Crystal	Space group	System	Theory	Remark	Static dielectric constant	observed
Hf2SnGeO8	Immm	-2.4% uniaxial strain along [100]	DFT-PBEsol	-	18.5	-
titanium orthosilicate	#65	(001) plane strained biaxially by -0.8%	DFT-PBE	doubtful	158.9	Ti0.5Si0.5O2 (alloy): static permittivity = 23 (sol-gel film calcined at 600 C, 0.5 kHz to 13 MHz, approximate)
InGaO3	R32	-	DFT-PBE	-	15.8	-
hexagonal lanthana	#164	-	DFT-PBE	-	30.0	static permittivity = 30 (hexagonal)
InScO3	R3m	-	DFT-PBEsol	-	15.6	-
anatase-type zirconium dioxide	#141	under uniaxial strain of +3% in the [001] direction	DFT-PBEsol	-	15.1	unstrained ZrO2 (phase not stated): static permittivity = 24
ordered KCl0.5Br0.5	#123	at 4.5 GPa	DFT-PBE	-	4.3	-
sodium magnesium fluoride	#62	(001) plane strained biaxially by +1.5%	DFT (r2SCAN)	-	7.0	-
AgGaAsCl	#24	-	DFT-PBE	doubtful	15.7	-
GaAl3P2As2	#6	-	DFT-PBEsol	doubtful	11.8	-
K2PtH4	I4/mmm	-2.4% uniaxial strain along [100], other dimensions held	DFT-PBEsol	-	5.8	-
BeTeO4	#82	shear strain of +3.6% between the [100] and [001] directions	DFT (r2SCAN)	-	5.2	-